Calculated properties

crystal; space group; system; theory; theoretical smallest direct gap [eV]
Au₃In₂GaO₆; C2/m, #12; -; MN15-L; 0.325
ZnHgS₂; Pmn2₁, #31; biaxial ε_∥ = -0.75%, (001) plane; M06-2X; 3.938
LaSc₂F₃At₆; Cm, #8; -; DD-RSH-CAM; 2.728
Li3SeO4F; P-43m; -; HSE; 6.695
ScGaAl2N4; Pmm2; -; DD-r²SCANH; 4.439
Lu₂ZnTiO₆; R3̄, #148; fixed La₂ZnTiO₆ cell; HSE; 4.906
CaZn₂SeO₆; R3̄, #148; fixed CaZn₂TeO₆ cell; GAM; 2.022
Sn₂Ge₃Se₂Te₃; R3m, #160; -; GW (G0W0@r²SCAN); 0.658